## first transition state for cleavage of the Si–Ge bond in the SiGe cluster model SiH(GeH3)(SiH3)-GeH3 by OH⁻ in aqueous solution, 3 further explicit waters, etchant at 1 mol/L, associative path; at this point: Si-O forms
ωB97M-V/SMD//B3LYP-D4 results
WBI(Si–Ge_leaving): 0.98
partial charge on the central Si from IAO population analysis: 0.24 e
intrinsic atomic orbital (IAO) charge of the departing germanium: 0.23 e
Si-O WBO (bond being formed): 0.14

## gas–solid reaction W(C6H6)2(g) + 6 O2(g) -> W(s) + C6H6(g) + 6 CO2(g) + 3 H2(g)
r²SCAN+rVV10//rev-vdW-DF2 results
remark: this method missed its lab check, putting depositions too far uphill
reaction energy from total electronic energies: -25.71 eV
ΔG_rxn (200 °C, each gas at 1 bar): -27.74 eV
ΔG_rxn (300 °C, each gas at 1 bar): -28.10 eV
ΔG_rxn (400 °C, each gas at 1 bar): -28.47 eV